First-principles data

The reaction Ga(CH3)3(g) → Ga(CH3)2* + CH3* (dissociative adsorption) at the two atoms of one dimer (bare As and bare As) on bare GaAs(001)-β2(2×4) (the dimer is a top one, 2.55 nm² cell) was studied in RPBE//r2SCAN+rVV10 (remark: r2SCAN+rVV10 missed its lab check on barriers; a barrierless path may exist), where its ΔE‡ (from the adsorbed state) equals 1.41 eV, its apparent barrier referenced to separated reactants equals 1.60 eV, its activation energy of the reverse reaction equals 1.77 eV and its effective energy barrier (largest climb from any state to any later state on the path) equals 1.60 eV. The etch step (*N)(*O)2Si(NH2) + HF(g) + H2O(g) → (*N)(*O)2SiF + H2O(g) + NH3(g) (HF replacing NH2, with H2O as the proton's relay) on amorphous Si₂N₂O with 1.7 × 10¹⁴ NH₂/cm², 3.4 × 10¹⁴ OH/cm² and 3.4 × 10¹⁴ NH/cm² (at the Si that starts bonded to O at 1.63, O at 1.64, N at 1.71 and N at 1.72 Å, whose 1.71 Å bond breaks, 1.18 nm² cell) was studied in HSE06-D3(BJ)//r2SCAN+rVV10 (remark: r2SCAN+rVV10 missed its lab check on barriers; its edge-sharing tetrahedra may be unusually reactive; one patch of a glass that a learned potential made; one site of one small amorphous model; the surface is metastable, as it has a lower form), where its barrier height ΔE‡ above the adsorbed pre-reaction complex equals 0.58 eV, its ΔE‡ measured from the separated reactants equals -0.80 eV, its reverse activation barrier with respect to the adsorbed final state equals 1.24 eV and its overall Ea (max. rise from any state to a later one, incl. desorption) equals 1.22 eV. The reaction O-MoCl4* + H2S → O-MoCl3(SH)* + HCl (co-reactant's ligand exchange; following O-H* + MoCl5 → O-MoCl4* + HCl; the grafted Mo is bonded to one O of the surface) on α-cristobalite SiO2(101) with 4.9 single silanols per nm² (1.63 nm² cell) was studied in RPBE//r2SCAN+rVV10 (remark: r2SCAN+rVV10 missed its lab check on barriers), where its ΔE‡ (from the adsorbed state) equals 0.56 eV, its apparent barrier referenced to separated reactants equals 0.59 eV, its Eb,rev referenced to the adsorbed products equals 0.54 eV and its effective energy barrier including the desorption step (largest climb from any state to any later state) equals 0.71 eV. Within HSE06-D3(BJ)//r2SCAN+rVV10, the reaction GeH4(g) → GeH3* + H* (dissociative adsorption) at two bonded surface atoms (bare Si and bare Si) on H-covered Si(110) surface, apart from the reacting sites (1.25 nm² cell) (remark: r2SCAN+rVV10 missed its lab check on barriers) is found to have a ΔE‡ (from the adsorbed state) of 0.44 eV, an apparent barrier referenced to separated reactants of -0.04 eV, an activation energy of the reverse reaction of 2.53 eV and an effective energy barrier (largest climb from any state to any later state on the path) of 0.44 eV. Within r2SCAN+rVV10, the reaction GeH2(g) → GeH2* (addition to dangling bonds; the Ge atom bridges the two sites) at the two atoms of one dimer (bare Ge and bare Ge) on otherwise chlorine-terminated Si(001) 2x1 surface (2.36 nm² cell) (remark: this method missed its lab check on barriers; no saddle was found) is found to have an activation energy from the start of the reaction path of 0.00 eV. The etch step HCl(g) → Cl (on 1 Ti) + H (on 1 O) (HCl splitting its H-Cl bond, starting over Ti and O) on hydroxylated (001) surface of anatase TiO₂ with 4.7 terminal OH per nm² (1.28 nm² cell) was studied in HSE06-D3(BJ)//r2SCAN+rVV10 (remark: not checked against measurements), where its barrier height measured from the adsorbed state equals 0.23 eV, its energy of the TS referenced to the separated reactants equals -0.09 eV, its activation energy of the reverse reaction equals 0.36 eV and its overall activation barrier (maximum energy increase from any state to a subsequent one) equals 0.23 eV. The etch step (*N)2SnF2 + HCl(g) → (*N)SnClF2 + *NH (HCl breaking the Sn-N back bond; once the site has reacted with 1 HF; Sn in place of the reacting Si atom; the site also has a dative bond to *NH2) on β-Si3N4(0001) with 6.0 NH2 and 6.0 NH per nm² (1.50 nm² cell) was studied in RPBE//r2SCAN+rVV10 (remark: r2SCAN+rVV10 missed its lab check on barriers; a higher saddle may lie on the way; a lower adsorbed state, with the proton already passed, may exist; a proton is already shared or passed in the adsorbed state), where its barrier height ΔE‡ above the adsorbed pre-reaction complex equals 3.50 eV. The reaction Si-O + H2O → Si-OH + H-O of one molecule with one Si-O bond in a-ZrSiO₄ (at one 1.67 Å bond picked for a low transition state, with the attacked Si bonded to 4 O, and the leaving O to 1 Si and 2 Zr at angles of 98° and 105° to the bond) was studied in rev-vdW-DF2 on r2SCAN+rVV10 geometries (remark: barely checked against measurements; a learned potential made the glass; other bonds change too; probably about 0.2 eV too low, to judge by coupled cluster on molecules; the search is unsure in glasses with a metal; includes the molecule's move from another atom, where it may react more easily), where its energy barrier relative to the most stable pre-reaction complex at the bond equals 0.80 eV. The reaction C2H5* → H* + C2H4(g) (β-hydride elimination; the group's β H atom goes to the Si atom that bore the alkyl) at two neighbouring top atoms (Si-C2H5 and Si-H) on otherwise H-covered 4H-SiC(0001) (0.98 nm² cell) was studied in r2SCAN+rVV10 (remark: not checked against measurements), where its barrier height equals 3.76 eV and its Eb,rev referenced to the adsorbed products equals 2.44 eV. Within rev-vdW-DF2//r2SCAN+rVV10, the reaction SiH3CH3(g) → SiH2CH3* + H* (dissociative adsorption) at the two atoms of one dimer (bare Ge and bare Ge) on clean Ge(001)-2×1, strained by +1.5% in its plane (2.64 nm² cell) (remark: r2SCAN+rVV10 missed its lab check on barriers) is found to have a ΔE‡ (from the adsorbed state) of 0.67 eV, an apparent barrier referenced to separated reactants of 0.27 eV, an activation energy of the reverse reaction of 1.51 eV and an effective energy barrier (largest climb from any state to any later state on the path) of 0.67 eV. The reaction Si-O + H2 → Si-H + H-O of one molecule with one Si-O bond in organosilicate glass (SiCOH) with one methyl group to each Si (modelled as Si22C22O33H66) (at the bond with the lowest transition state found) was studied in PBE0-D3(BJ) on r2SCAN+rVV10 geometries (remark: barely checked against measurements; the glass is a bond-switching model; probably about 0.2 eV too low, to judge by coupled cluster on molecules), where its energy barrier relative to the most stable pre-reaction complex at the bond equals 2.51 eV. Within r2SCAN+rVV10, the reaction Si2H6(g) → Si2H5* + H* (dissociative adsorption) at the two atoms of one dimer (bare Si and bare Si) on clean Si(001)-2x1, one subsurface Sn just under the site (2.36 nm² cell) (remark: this method missed its lab check on barriers) is found to have a ΔE‡ (from the adsorbed state) of 0.19 eV, an apparent barrier referenced to separated reactants of -0.42 eV, an activation energy of the reverse reaction of 2.02 eV and an effective energy barrier (largest climb from any state to any later state on the path) of 0.19 eV. The reaction [C5H7O2]* + Mo(NtBu)2(NMe2)2 → NMe2* + [C5H7O2]Mo(NtBu)2(NMe2) (Mo(NtBu)2(NMe2)2 = bis(tert-butylimido)bis(dimethylamido)molybdenum) at a full inhibitor layer of acetylacetone (enol) (bound by Hacac + OH* → C5H7O2* + H2O; 3.6 per nm²) on amorphous Al₂O₃ with 7.2 OH per 100 Å² of surface (1.11 nm² cell) was studied in ωB97M-V//r2SCAN+rVV10 (remark: not checked against measurements; a lower path may exist; crowded by its periodic images; from a constrained structure, not a true saddle; one patch of a glass that a learned potential made; the slab has a lower form), where its barrier height measured from the adsorbed state equals 5.89 eV. Within ωB97M-V//r2SCAN+rVV10, the ligand transfer F* + Si(CH3)4 → CH3* + SiF(CH3)3, which hands CH3 to a top Al atom (originally bonded to 5 F) on α-AlF₃(11-20) (1.39 nm² cell) (remark: r2SCAN+rVV10 missed its lab check on barriers) is found to have a barrier height measured from the adsorbed state of 1.07 eV, an energy of the TS referenced to the separated reactants of 0.43 eV, a reverse barrier height referenced to the adsorbed products of 1.13 eV and an overall activation barrier including product desorption (maximum energy increase from any state to a subsequent one) of 1.07 eV. Within optB88-vdW//r2SCAN+rVV10, the reaction C6H15O3Si* + H2 → Si(nPr)(OMe)3 + H* at a full inhibitor layer of trimethoxy(propyl)silane (bound by Si(nPr)(OMe)3 → SiC6H15O3* + ½ H2; 1.9 per nm²) on clean Ru(0001) (1.57 nm² cell) (remark: r2SCAN+rVV10 missed its lab check on layers' densities and losses; a barrierless path may exist; a higher saddle may lie on the way; the adsorbed molecule has a nearly broken bond; the reference surface relaxed to a lower form) is found to have a barrier height measured from the adsorbed state of 0.04 eV. Within RPBE//r2SCAN+rVV10, the etch step *Au + *Br → AuBr(g) (the Au is an adatom, and takes Br from the terrace) on Au(111) with 0.9×10¹⁴ Br/cm² on its terrace (1.16 nm² cell) (remark: not checked against measurements; a higher saddle may lie on the way; another form of the site takes a further ligand with no barrier; the saddle may be that of another motion) is found to have an activation energy barrier of -0.03 eV, a reverse barrier height referenced to the adsorbed products of 0.30 eV and an overall activation barrier including product desorption (maximum energy increase from any state to a subsequent one) of 1.20 eV. Within r2SCAN+rVV10, the reaction O-H* + HfCp2Me2 → O-Hf(C5H5)Me2* + CpH (HfCp2Me2 = bis(cyclopentadienyl)dimethylhafnium) on amorphous WO3 with 4.1 OH per nm² (a model of tungsten's native oxide) (1.46 nm² cell) (remark: this method missed its lab check on barriers; a higher saddle may lie on the way; an unconfirmed saddle; one patch of a glass that a learned potential made) is found to have a barrier height measured from the adsorbed state of 1.22 eV and a transition-state energy referenced to the reactants at infinite separation of 0.27 eV. The reaction C4H9S* + H2O → BuSH + OH* at a full inhibitor layer of butanethiol (bound by BuSH → C4H9S* + ½ H2; 5.6 per nm²) on pristine (100) surface of TiN (1.78 nm² cell) was studied in RPBE//r2SCAN+rVV10 (remark: r2SCAN+rVV10 missed its lab check on layers' densities and losses; includes a rearrangement of the surface), where its barrier height measured from the adsorbed state equals 0.08 eV. The reaction AlCl3(g) → AlCl2* + Cl* (dissociative adsorption; AlCl2 goes to the N atom and Cl to the Ga atom) at two bonded surface atoms (bare Ga and bare N) on clean GaN(11-20) surface (1.14 nm² cell) was studied in r2SCAN+rVV10 (remark: this method missed its lab check on barriers), where its intrinsic activation energy (adsorbed state to transition state) equals 1.64 eV, its E(TS) − E(separated reactants) equals -1.87 eV and its activation barrier for the reverse reaction equals 0.18 eV. The reaction S-S + HF → S-F + H-S of one molecule with one S-S bond in a-GeS₂ (at the bond with the lowest transition state found) was studied in rev-vdW-DF2 on r2SCAN+rVV10 geometries (remark: barely checked against measurements; a learned potential made the glass; probably about 0.2 eV too low, to judge by coupled cluster on molecules), where its energy barrier relative to the most stable pre-reaction complex at the bond equals 1.98 eV. Within r2SCAN+rVV10, the reaction O-H* + TaCl5 → O-TaCl4* + HCl (first ligand exchange) on hydroxylated monoclinic HfO2(-111), with 2.3 terminal OH and 2.3 bridging OH per nm² (1.31 nm² cell) (remark: this method missed its lab check on barriers; other bonds change too; the saddle may be that of another motion) is found to have a ΔE‡ (from the adsorbed state) of 1.19 eV, an apparent barrier referenced to separated reactants of -1.87 eV, an Eb,rev from an intermediate state of 0.22 eV and an effective energy barrier including the desorption step (largest climb from any state to any later state) of 1.81 eV. The reaction In(CH3)3(g) + H* → In(CH3)2* + CH4(g) (exchange with a surface group; the molecule's C atom bonds to the surface group's H atom, and the rest of the molecule stays on the surface) at a surface N atom on hydrogen-terminated AlN(000-1) surface (H on three top atoms in four, 1.00 nm² cell) was studied in rev-vdW-DF2//r2SCAN+rVV10 (remark: not checked against measurements), where its ΔE‡ (from the adsorbed state) equals 1.24 eV, its apparent barrier referenced to separated reactants equals -0.28 eV and its Eb,rev referenced to the adsorbed products equals 1.09 eV. The reaction BH3(g) → BH2* + H* (dissociative adsorption) at the two atoms of one dimer (bare Si and bare Si) on clean Si(001)-2x1, one subsurface Sb just under the site (2.36 nm² cell) was studied in HSE06-D3(BJ)//r2SCAN+rVV10 (remark: r2SCAN+rVV10 missed its lab check on barriers; a barrierless path may exist; its electronic state is in doubt), where its ΔE‡ (from the adsorbed state) equals 0.10 eV, its apparent barrier referenced to separated reactants equals -1.92 eV and its activation energy of the reverse reaction equals 0.01 eV. Within r2SCAN+rVV10, the reaction As (adatom) + Ge (top layer) → As (top layer) + Ge (adatom) (an adatom's exchange into the top layer) on clean Si(001)-(2×1) with a top layer of Ge (2.36 nm² cell) (remark: not checked against measurements) is found to have a barrier height of 0.80 eV and an activation energy of the reverse reaction of 1.02 eV.